Calculated properties

[PBEsol ΔSCF on r²SCAN+rVV10 geometries] Ir(111)-(2×2) with 0.25 ML of O in fcc sites, surface Ir atom (bonded to 9 Ir, and to S of the adsorbate; 1.0 Å below the adsorbate-free surface's top heavy atom) beside intact adsorbed SOCl2, coverage 0.98 × 10¹⁴ cm⁻² (remark: at best metastable, as a reacted form is lower): Ir 4f7/2 core-level binding energy relative to E_F (calibrated against one experimental peak) = 60.61 eV, binding energy offset of the iridium 4f7/2 photoemission peak from the substrate's own peak = -0.20 eV